{"compound": "InGaPSb", "space_group": "P-4m2, tetragonal", "method": "PBE0", "computed Eg [eV]": 1.03}
{"compound": "Ca2LaPt2PdGe3", "space_group": "Amm2", "system": "on the lattice of Ca2LaPt2PdSn3", "method": "HSE06 hybrid DFT", "computed Eg [eV]": 0.00}
{"compound": "BaCaTiSe4", "space_group": "P21/m, monoclinic", "method": "HSE06 hybrid DFT", "computed Eg [eV]": 2.59}
{"compound": "HfSbTe4", "space_group": "C2/m", "method": "r2SCAN+D3(BJ)", "computed Eg [eV]": 0.00}
{"compound": "C4H4As8", "space_group": "P21/c, monoclinic", "system": "under an applied pressure of 12 GPa", "method": "r2SCAN meta-GGA", "computed Eg [eV]": 0.00}
{"compound": "Mg2ScNi9", "space_group": "R-3m", "system": "+1% biaxial strain in the (0001) plane", "method": "DFT (PBEsol)", "computed Eg [eV]": 0.00}
{"compound": "YCu4Al2", "space_group": "I4/mmm, tetragonal", "system": "biaxially strained by -3.6% in the (001) plane", "method": "r2SCAN meta-GGA", "computed Eg [eV]": 0.00}
{"compound": "Ga4Al3As7", "space_group": "R3, rhombohedral", "system": "under an applied pressure of 2 GPa", "method": "SOGGA", "computed Eg [eV]": 1.21}